Relaxed structures from a DFT study of an O vacancy near the interface of amorphous ZrO2 on amorphous Al2O3

They can include metastable forms and reference structures, such as a clean host or a free molecule. Learned potentials proposed many of the starting structures, and made any amorphous part.

A reaction's end (Al52H2O157Zr40, charge +2), relaxed in r2SCAN:
251
Lattice="11 0 0 0 11 0 0 0 23.5601" pbc="T T T"
Al 3.315 7.096 0.002
O 0.731 4.479 0.11
Zr 0.051 6.523 0.123
Zr 1.149 9.43 0.336
Zr 4.618 2.255 0.41
O 2.354 0.123 0.539
O 9.643 3.099 0.488
O 3.738 5.365 0.505
O 7.159 7.283 0.497
Zr 8.133 1.873 0.791
Zr 4.521 9.95 0.943
O 10.118 8.23 1.1
Zr 8.105 8.904 1.082
O 1.706 7.533 1.214
O 4.428 7.724 1.328
O 7.471 4.956 1.445
O 8.572 0.007 1.494
O 0.881 1.87 1.637
Zr 5.364 5.716 1.811
O 6.324 9.768 1.783
O 4.378 1.075 1.996
O 5.022 3.663 2.004
Zr 0.094 3.734 2.138
O 10.306 5.793 2.082
O 0.84 9.75 2.391
O 3.416 9.855 2.62
Zr 2.108 0.532 2.726
O 7.034 1.771 2.671
O 1.677 4.258 3.08
Zr 3.082 7.887 3.097
Zr 10.796 7.915 3.066
Zr 8.4 5.286 3.176
O 8.532 9.025 3.185
O 4.034 6.112 3.346
O 6.764 6.658 3.322
Zr 7.425 10.893 3.308
O 9.516 3.496 3.497
Zr 5.093 2.384 3.612
O 1.438 6.934 3.751
O 3.242 1.583 4.108
O 9.361 6.859 4.316
O 7.113 4.168 4.368
O 0.934 0.773 4.456
O 8.868 0.559 4.608
Zr 2.591 5.128 4.628
O 6.267 9.727 4.644
O 4.378 3.934 4.684
Zr 7.456 8.011 4.683
O 0.003 8.88 4.9
O 3.539 8.439 4.997
Zr 8.348 2.58 5.116
O 6.333 1.71 5.242
Zr 10.556 10.722 5.501
O 1.804 3.479 5.655
Zr 2.288 1.483 5.992
Zr 5.724 4.648 6.04
O 1.334 6.002 6.135
O 7.213 6.32 6.08
O 8.749 8.851 6.066
Zr 4.658 9.533 6.147
O 4.097 0.463 6.261
O 10.06 2.255 6.332
Zr 10.482 7.229 6.258
O 9.918 5.215 6.36
O 3.981 5.897 6.432
H 6.344 8.396 6.609
O 7.563 3.51 6.794
H 6.745 6.859 6.75
O 1.295 10.877 6.784
Zr 0.566 4.154 7.125
O 4.73 3.266 7.244
Zr 5.72 1.456 7.442
O 0.908 8.131 7.484
O 9.916 10.566 7.537
O 7.801 0.879 7.589
Zr 7.867 9.804 7.646
Zr 2.683 6.893 7.672
Zr 8.37 5.17 7.814
O 5.84 10.348 7.847
O 1.45 2.367 7.914
O 3.691 8.759 7.891
O 9.295 7.14 7.97
O 6.282 5.315 8.081
Zr 9.594 1.677 8.277
O 9.911 3.806 8.533
O 1.445 5.412 8.527
Zr 0.713 9.897 8.534
O 3.912 0.979 8.817
Zr 4.97 4.201 9.12
O 6.114 2.422 9.245
O 3.987 6.063 9.438
O 10.996 0.747 9.547
O 8.344 9.339 9.497
Zr 4.273 10.038 9.537
Zr 2.207 1.788 9.774
O 3.107 3.655 9.834
O 8.435 5.537 9.809
O 2.174 10.421 9.847
Zr 9.443 7.419 10.051
O 5.755 8.499 10.127
O 10.975 8.778 10.1
O 8.914 2.143 10.152
O 2.177 7.445 10.234
Zr 2.006 5.386 10.507
O 5.808 10.969 10.611
O 0.736 3.733 10.68
Zr 9.561 4.022 10.733
O 5.546 4.04 11.128
O 10.644 6.088 11.148
Zr 4.47 7.249 11.078
Zr 5.646 1.886 11.175
Zr 7.216 9.639 11.236
O 3.717 1.577 11.424
O 3.661 9.098 11.438
Zr 10.154 0.83 11.515
Zr 1.538 8.951 11.62
O 1.286 1.443 11.748
O 8.405 7.911 11.669
O 8.157 0.351 11.972
O 8.219 4.418 12.247
O 3.198 5.957 12.19
O 6.154 6.563 12.215
O 10.162 2.694 12.335
Al 6.497 4.826 12.334
O 10.931 10.109 12.336
Al 0.876 3.165 12.39
Al 2.744 1.222 12.901
Al 10.759 6.287 12.945
O 6.46 2.132 13.001
O 1.115 7.471 13.053
O 0.669 4.782 13.225
Al 7.503 7.365 13.173
O 6.862 9.12 13.191
O 2.107 10.472 13.398
O 2.226 2.896 13.545
Al 8.089 1.345 13.582
O 9.079 6.333 13.714
O 4.253 0.636 13.809
Al 2.75 6.597 13.826
O 9.788 0.727 13.886
O 6.591 4.643 14.095
O 3.549 8.199 14.146
Al 0.314 10.682 14.095
Al 8.376 4.55 14.195
Al 3.571 10.02 14.437
Al 5.596 1.534 14.457
O 8.621 2.818 14.521
O 4.363 5.877 14.667
O 7.003 0.469 14.768
Al 1.517 4.079 14.851
O 6.757 7.328 14.93
Al 6.828 9.702 14.877
O 0.841 1.203 15.083
Al 10.208 2.12 15.12
Al 4.893 7.544 15.205
Al 5.366 4.625 15.341
O 1.936 5.826 15.255
O 10.813 9.633 15.413
O 10.819 3.83 15.498
O 5.161 9.495 15.48
O 5.186 2.828 15.596
O 8.22 9.172 15.828
O 8.414 5.213 15.99
O 3.051 10.803 15.95
Al 8.199 7.304 16.099
Al 2.175 1.334 16.23
O 2.38 3.19 16.172
O 9.976 7.068 16.387
O 9.631 1.206 16.527
Al 10.233 5.183 16.618
Al 9.314 10.406 16.556
Al 0.049 8.44 16.69
O 4.311 7.349 16.871
Al 2.252 6.241 16.997
O 5.84 4.897 17.083
Al 4.343 10.298 17.172
O 1.62 7.908 17.332
O 5.28 0.736 17.45
Al 5.487 2.407 17.354
Al 7.628 4.658 17.525
O 0.711 5.486 17.542
O 7.23 2.848 17.561
O 7.356 7.165 17.689
Al 8.488 1.642 17.764
O 10.328 9.663 17.827
O 8.014 10.957 17.832
O 2.462 1.539 17.937
Al 2.512 3.381 17.962
Al 5.612 7.627 18.007
O 9.565 4.369 18.119
O 3.178 5.177 18.093
O 5.534 9.347 18.218
O 2.971 10.061 18.382
O 4.376 3.156 18.601
Al 4.887 4.981 18.642
Al 2.13 8.647 18.86
Al 6.891 10.211 18.922
O 1.149 3.528 19.137
Al 0.135 5.027 19.212
O 9.107 2.051 19.336
O 7.6 5.118 19.273
Al 2.668 0.488 19.433
O 5.328 6.586 19.378
Al 10.678 10.358 19.415
Al 7.994 6.951 19.474
O 0.838 0.611 19.731
O 9.717 6.865 19.681
Al 8.796 3.831 19.778
O 7.618 8.81 19.753
O 0.689 8.981 19.846
O 3.055 7.895 20.131
O 1.105 6.229 20.153
O 6.691 0.407 20.296
Al 0.974 2.279 20.371
O 5.333 4.418 20.439
O 2.725 1.964 20.483
Al 3.954 3.184 20.544
Al 0.005 7.55 20.596
O 9.432 10.772 20.571
Al 8.245 1.277 20.726
O 10.245 4.229 20.729
O 3.759 10.611 20.744
Al 2.683 6.285 20.951
O 7.822 3.046 21.079
Al 5.699 6.069 21.159
O 2.967 4.504 21.302
O 7.283 6.92 21.266
Al 3.963 8.861 21.345
Al 5.263 0.288 21.438
Al 7.234 8.674 21.468
O 5.041 2.215 21.587
Al 6.338 3.467 21.821
O 5.646 9.344 21.778
O 4.31 6.938 21.914
O 0.421 2.377 22.077
O 0.071 8.077 22.313
Al 9.532 10.635 22.311
O 8.466 1.014 22.509
Al 10.344 3.836 22.516
O 6.299 5.068 22.603
O 1.946 6.324 22.616
O 8.406 9.31 22.638
O 9.423 5.507 22.902
O 3.103 8.905 23.002
Al 2.477 4.517 23.061
O 0.057 10.941 23.091
O 5.143 0.377 23.225
Al 1.269 1.493 23.447
O 2.74 2.749 23.412
Al 7.729 5.769 23.364
O 6.556 2.715 23.496

A reaction's end (Al52H2O157Zr40, charge +2), relaxed in r2SCAN:
251
Lattice="11 0 0 0 11 0 0 0 23.5601" pbc="T T T"
Al 3.267 7.104 -0.001
O 0.72 4.476 0.108
Zr 0.022 6.519 0.133
Zr 1.139 9.435 0.349
Zr 4.631 2.28 0.415
O 2.372 0.12 0.54
O 9.646 3.069 0.494
O 3.701 5.385 0.504
O 7.089 7.289 0.506
Zr 8.141 1.827 0.817
Zr 4.502 9.948 0.925
O 10.09 8.236 1.121
Zr 8.065 8.913 1.129
O 1.702 7.525 1.197
O 4.396 7.761 1.298
O 7.489 4.966 1.392
O 8.532 10.963 1.546
O 0.911 1.878 1.638
Zr 5.369 5.773 1.761
O 6.272 9.763 1.862
O 4.349 1.137 2.007
O 5.048 3.713 1.97
Zr 0.09 3.733 2.132
O 10.27 5.758 2.058
O 0.895 9.732 2.414
O 3.46 9.894 2.643
Zr 2.185 0.589 2.726
O 7.008 1.709 2.664
O 1.666 4.292 3.078
Zr 8.372 5.224 3.131
Zr 3.001 7.936 3.077
Zr 10.734 7.969 3.091
O 8.469 8.986 3.21
O 3.98 6.187 3.311
O 6.717 6.573 3.284
Zr 7.315 10.838 3.409
O 9.495 3.453 3.473
Zr 5.146 2.484 3.609
O 1.356 6.979 3.768
O 3.284 1.671 4.116
O 7.028 4.035 4.269
O 9.368 6.83 4.289
O 0.989 0.833 4.438
O 8.858 0.502 4.568
Zr 2.596 5.17 4.603
O 4.39 4.024 4.679
Zr 7.484 7.831 4.71
O 10.875 8.956 4.931
O 6.225 9.5 4.867
O 3.372 8.5 5.004
Zr 8.314 2.53 5.073
O 6.37 1.538 5.173
Zr 10.59 10.859 5.494
O 1.798 3.535 5.649
Zr 2.299 1.565 5.983
Zr 5.762 4.797 6.027
O 7.245 6.278 6.01
Zr 4.51 9.599 6.123
O 4.071 0.508 6.24
O 1.375 6.039 6.157
Zr 10.536 7.243 6.246
O 8.6 8.747 6.177
O 10.07 2.138 6.27
O 9.968 5.223 6.314
O 4.014 5.975 6.447
O 7.603 3.514 6.722
O 1.334 10.934 6.788
Zr 0.593 4.208 7.143
O 4.772 3.26 7.195
Zr 5.727 1.453 7.431
O 0.965 8.172 7.461
O 9.938 10.573 7.515
O 7.804 0.911 7.625
Zr 8.362 5.234 7.725
Zr 2.701 6.918 7.692
H 6.819 7.71 7.709
Zr 7.917 9.839 7.687
O 5.869 10.262 7.721
O 1.474 2.407 7.911
O 3.703 8.785 7.907
O 9.448 7.112 7.984
O 6.306 5.269 8.08
Zr 9.608 1.705 8.259
H 6.53 7.958 8.367
O 9.919 3.81 8.48
O 1.471 5.437 8.545
Zr 0.731 9.917 8.513
O 3.946 0.963 8.787
Zr 4.983 4.179 9.089
O 6.121 2.415 9.228
O 0.008 0.77 9.529
O 4.021 6.054 9.453
O 8.405 9.356 9.541
Zr 4.288 10.047 9.556
Zr 2.215 1.784 9.762
O 3.12 3.642 9.846
O 8.453 5.556 9.758
O 2.189 10.441 9.841
O 8.919 2.159 10.14
Zr 9.477 7.414 10.053
O 5.768 8.505 10.145
O 0.023 8.777 10.086
O 2.223 7.441 10.252
Zr 2.033 5.373 10.52
O 5.876 10.979 10.535
O 0.739 3.741 10.665
Zr 9.555 4.039 10.698
O 5.563 4.021 11.113
Zr 4.469 7.249 11.09
Zr 5.674 1.88 11.166
O 10.658 6.088 11.152
Zr 7.248 9.637 11.248
O 3.745 1.528 11.404
O 3.676 9.119 11.44
Zr 10.158 0.845 11.501
Zr 1.547 8.961 11.617
O 1.301 1.451 11.729
O 8.417 7.899 11.676
O 8.162 0.365 11.972
O 8.226 4.424 12.224
O 3.216 5.948 12.203
O 6.158 6.56 12.215
O 10.167 2.703 12.317
Al 6.504 4.823 12.319
O 10.935 10.12 12.324
Al 0.879 3.167 12.377
Al 2.757 1.217 12.888
Al 10.773 6.284 12.947
O 6.462 2.128 13.003
O 1.127 7.473 13.05
O 0.688 4.78 13.221
Al 7.511 7.357 13.176
O 6.878 9.119 13.199
O 2.11 10.475 13.392
O 2.231 2.887 13.534
Al 8.095 1.35 13.582
O 9.094 6.32 13.715
O 4.255 0.637 13.818
Al 2.76 6.596 13.835
O 9.796 0.736 13.88
O 6.603 4.649 14.083
O 3.558 8.199 14.147
Al 0.314 10.685 14.091
Al 8.387 4.553 14.186
Al 3.573 10.019 14.437
Al 5.601 1.534 14.464
O 8.63 2.824 14.514
O 4.372 5.883 14.679
O 7.013 0.471 14.769
Al 1.527 4.069 14.848
O 6.767 7.321 14.935
Al 6.837 9.705 14.883
O 0.839 1.199 15.093
Al 10.209 2.118 15.126
Al 4.904 7.549 15.214
Al 5.386 4.634 15.338
O 1.942 5.818 15.256
O 10.811 9.631 15.407
O 10.826 3.826 15.496
O 5.169 9.494 15.479
O 5.199 2.843 15.587
O 8.222 9.171 15.838
O 8.418 5.207 15.995
O 3.042 10.783 15.952
Al 8.202 7.301 16.111
Al 2.18 1.323 16.232
O 2.389 3.18 16.171
O 9.98 7.065 16.388
O 9.614 1.2 16.527
Al 10.235 5.176 16.617
Al 9.318 10.399 16.563
Al 0.055 8.438 16.683
O 4.331 7.36 16.883
Al 2.247 6.231 16.999
O 5.853 4.894 17.088
Al 4.349 10.294 17.17
Al 5.488 2.414 17.343
O 1.625 7.902 17.325
O 5.271 0.745 17.396
Al 7.639 4.646 17.532
O 0.71 5.477 17.542
O 7.233 2.838 17.57
O 7.365 7.169 17.705
Al 8.481 1.624 17.778
O 10.342 9.661 17.827
O 2.464 1.531 17.939
O 8.023 10.934 17.862
Al 2.522 3.372 17.96
Al 5.624 7.636 18.023
O 9.568 4.358 18.122
O 3.185 5.178 18.093
O 5.545 9.359 18.229
O 2.978 10.056 18.385
O 4.378 3.153 18.596
Al 4.895 4.981 18.643
Al 2.131 8.641 18.854
Al 6.911 10.183 18.961
O 1.158 3.52 19.136
Al 0.141 5.013 19.212
O 9.108 2.034 19.348
O 7.608 5.105 19.283
Al 2.672 0.483 19.435
O 5.353 6.586 19.392
Al 10.686 10.35 19.422
Al 7.982 6.928 19.498
O 0.841 0.606 19.738
O 9.701 6.869 19.705
Al 8.803 3.815 19.785
O 7.582 8.765 19.807
O 0.696 8.973 19.851
O 1.098 6.232 20.138
O 3.061 7.886 20.117
O 6.698 0.391 20.317
Al 0.981 2.276 20.376
O 5.34 4.408 20.433
O 2.732 1.959 20.484
Al 3.959 3.181 20.547
Al -0.001 7.548 20.607
O 9.433 10.742 20.58
Al 8.256 1.26 20.748
O 10.255 4.214 20.729
O 3.769 10.608 20.746
Al 2.67 6.283 20.944
O 7.838 3.036 21.097
Al 5.668 6.051 21.176
O 2.969 4.506 21.295
O 7.282 6.873 21.341
Al 3.95 8.855 21.345
Al 5.266 0.285 21.456
Al 7.212 8.639 21.526
O 5.046 2.211 21.593
Al 6.349 3.45 21.837
O 5.628 9.33 21.82
O 4.287 6.937 21.915
O 0.427 2.37 22.08
O 0.041 8.085 22.324
Al 9.533 10.595 22.321
O 8.474 0.981 22.526
Al 10.334 3.823 22.523
O 6.243 5.045 22.628
O 1.911 6.322 22.596
O 8.391 9.29 22.672
O 9.409 5.506 22.885
O 3.063 8.91 22.981
Al 2.464 4.521 23.055
O 0.051 10.939 23.108
O 5.163 0.383 23.244
Al 7.701 5.812 23.296
Al 1.284 1.497 23.448
O 2.749 2.755 23.403
O 6.584 2.688 23.501

A reaction's end (Al52H2O157Zr40, charge +2), relaxed in r2SCAN:
251
Lattice="11 0 0 0 11 0 0 0 23.5601" pbc="T T T"
Al 3.337 7.044 0.002
O 0.779 4.456 0.104
Zr 0.098 6.511 0.143
Zr 1.218 9.416 0.349
O 2.437 0.086 0.528
Zr 4.655 2.367 0.514
O 9.687 3.075 0.504
O 3.781 5.312 0.499
O 7.23 7.263 0.599
Zr 8.156 1.86 0.805
Zr 4.604 9.865 0.824
O 10.225 8.274 1.128
Zr 8.175 8.935 1.102
O 1.804 7.478 1.188
O 4.479 7.675 1.309
O 8.639 0.018 1.534
O 7.53 4.946 1.501
O 1.009 1.859 1.616
Zr 5.425 5.75 1.847
O 6.377 9.781 1.764
O 4.188 1.36 2.146
Zr 0.208 3.686 2.106
O 5.106 3.764 2.107
O 10.386 5.759 2.071
O 1.109 9.639 2.433
O 3.64 9.89 2.547
O 6.944 1.719 2.594
Zr 2.283 0.554 2.789
O 1.763 4.213 3.128
Zr 3.081 7.972 3.073
Zr 10.861 7.955 3.105
Zr 8.526 5.247 3.212
O 8.524 8.969 3.161
Zr 7.443 10.903 3.356
O 9.63 3.455 3.453
O 4.1 6.231 3.488
O 6.728 6.436 3.501
Zr 5.101 2.457 3.744
O 1.482 6.923 3.758
O 0.907 0.849 4.189
O 9.46 6.849 4.28
O 8.971 0.57 4.532
O 3.466 1.442 4.525
O 7.393 4.205 4.605
Zr 2.556 5.166 4.675
Zr 7.502 7.973 4.713
O 4.521 4.091 4.775
O 6.381 9.738 4.777
O 3.341 8.748 4.934
O 0.052 8.956 4.895
O 6.543 1.7 5.131
Zr 8.553 2.562 5.069
H 5.578 7.587 5.327
Zr 10.807 10.929 5.432
Zr 5.672 5.604 5.575
O 1.963 3.506 5.79
O 8.84 8.842 5.961
O 7.506 6.452 6.135
Zr 4.71 9.36 6.13
O 1.257 6.032 6.167
Zr 10.437 7.288 6.238
O 10.227 2.13 6.285
O 9.884 5.218 6.386
O 3.857 6.169 6.436
O 4.704 0.289 6.639
Zr 2.81 1.661 6.586
O 1.493 0.011 6.782
O 7.905 2.986 7.064
Zr 0.558 4.153 7.125
Zr 6.068 1.729 7.194
O 4.346 2.905 7.271
O 6.136 4.903 7.512
O 0.888 8.222 7.47
O 6.277 8.809 7.549
O 10.036 10.619 7.521
Zr 8.233 5.111 7.618
Zr 8.218 9.539 7.706
O 7.645 0.499 7.785
Zr 2.543 6.99 7.791
O 1.434 2.496 8.026
O 9.29 7.421 7.989
O 3.586 8.909 8.015
Zr 9.405 1.693 8.2
O 9.928 3.77 8.518
H 5.985 8.492 8.456
Zr 0.788 10.002 8.494
O 1.412 5.415 8.563
O 3.385 0.87 8.732
Zr 4.814 4.144 8.921
O 6.005 2.453 9.161
O 4.079 6.056 9.356
O 10.947 0.836 9.54
O 8.354 5.554 9.594
O 8.443 9.402 9.683
Zr 4.034 10.112 9.691
Zr 2.003 1.841 9.883
O 3.062 3.667 9.886
O 10.994 8.745 10.049
O 8.769 2.133 10.095
O 2.206 7.395 10.149
Zr 9.416 7.431 10.066
O 5.664 8.538 10.06
O 1.994 10.401 10.115
O 5.75 0.023 10.423
Zr 1.953 5.339 10.534
Zr 9.468 4.005 10.632
O 0.682 3.705 10.705
O 5.491 4.057 11.011
Zr 4.422 7.21 11.028
Zr 5.584 1.936 11.11
O 10.568 6.056 11.137
Zr 7.137 9.662 11.22
O 3.649 1.49 11.383
Zr 10.056 0.801 11.475
O 3.6 9.046 11.483
Zr 1.431 8.936 11.621
O 8.297 7.887 11.662
O 1.157 1.431 11.846
O 8.056 0.369 11.971
O 8.142 4.46 12.149
O 10.023 2.688 12.247
O 3.146 5.968 12.179
O 6.066 6.564 12.188
Al 6.42 4.822 12.264
O 10.832 10.08 12.335
Al 0.741 3.151 12.43
Al 2.671 1.217 12.91
Al 10.682 6.259 12.941
O 6.373 2.16 12.953
O 1.048 7.422 13.047
O 0.561 4.753 13.247
Al 7.416 7.363 13.161
O 6.78 9.131 13.175
O 2.035 10.46 13.396
O 2.17 2.916 13.525
Al 8.035 1.385 13.553
O 9.01 6.323 13.699
O 4.175 0.65 13.818
Al 2.704 6.602 13.83
O 9.739 0.756 13.861
O 6.536 4.658 14.04
Al 0.248 10.692 14.083
Al 8.315 4.58 14.162
O 3.474 8.204 14.182
Al 5.531 1.558 14.428
Al 3.5 10.018 14.442
O 8.582 2.853 14.482
O 6.945 0.503 14.73
O 4.324 5.894 14.667
Al 1.478 4.066 14.862
O 6.712 7.326 14.921
Al 6.781 9.734 14.858
O 0.794 1.208 15.083
Al 10.154 2.128 15.124
O 1.898 5.81 15.249
Al 4.848 7.562 15.212
Al 5.347 4.651 15.328
O 10.761 9.644 15.41
O 10.787 3.813 15.522
O 5.119 9.51 15.468
O 5.162 2.854 15.577
O 8.169 9.191 15.81
O 8.377 5.218 15.981
O 2.994 10.788 15.96
Al 8.164 7.315 16.089
Al 2.131 1.325 16.239
O 2.354 3.176 16.171
O 9.945 7.078 16.373
O 9.57 1.206 16.512
Al 10.2 5.186 16.618
Al 9.271 10.404 16.563
Al 0.023 8.449 16.687
O 4.299 7.368 16.883
Al 2.218 6.236 16.991
O 5.828 4.912 17.074
Al 4.321 10.301 17.163
Al 5.468 2.419 17.333
O 1.599 7.911 17.323
O 5.248 0.75 17.417
Al 7.614 4.664 17.531
O 0.682 5.488 17.538
O 7.206 2.855 17.556
O 7.347 7.188 17.694
Al 8.454 1.644 17.772
O 10.306 9.675 17.828
O 7.98 10.959 17.842
O 2.463 1.533 17.939
Al 2.514 3.373 17.96
Al 5.604 7.642 18.013
O 9.545 4.368 18.117
O 3.166 5.178 18.073
O 5.519 9.364 18.217
O 2.97 10.055 18.394
O 4.376 3.168 18.598
Al 4.878 4.994 18.637
Al 2.126 8.636 18.857
Al 6.864 10.226 18.944
O 1.154 3.519 19.134
Al 0.141 5.016 19.213
O 9.089 2.051 19.333
O 7.6 5.131 19.281
Al 2.688 0.481 19.439
O 5.327 6.59 19.378
Al 10.688 10.36 19.417
Al 7.987 6.97 19.487
O 0.858 0.604 19.739
O 9.708 6.883 19.691
Al 8.797 3.836 19.787
O 7.582 8.83 19.774
O 0.687 8.975 19.841
O 1.114 6.233 20.133
O 3.067 7.899 20.127
O 6.692 0.4 20.339
Al 1.004 2.273 20.377
O 5.359 4.421 20.447
O 2.757 1.954 20.479
Al 3.988 3.179 20.541
Al 0.009 7.544 20.605
O 9.45 10.781 20.577
Al 8.257 1.274 20.744
O 10.26 4.219 20.73
O 3.811 10.605 20.76
Al 2.696 6.281 20.932
O 7.848 3.046 21.099
Al 5.729 6.066 21.165
O 2.981 4.499 21.26
O 7.285 6.95 21.272
Al 3.99 8.849 21.345
Al 5.268 0.346 21.506
Al 7.24 8.699 21.499
O 5.077 2.228 21.588
Al 6.366 3.479 21.841
O 4.332 6.925 21.902
O 5.651 9.357 21.927
O 0.465 2.363 22.083
O 0.102 8.05 22.319
Al 9.579 10.636 22.317
O 8.49 1.002 22.525
Al 10.374 3.817 22.527
O 6.353 5.088 22.618
O 1.974 6.29 22.596
O 8.453 9.306 22.64
O 9.461 5.494 22.92
Al 2.512 4.499 23.026
O 3.124 8.861 22.983
O 0.113 10.919 23.097
O 5.166 0.465 23.315
Al 1.358 1.462 23.438
O 2.807 2.741 23.368
Al 7.78 5.748 23.427
O 6.588 2.749 23.514
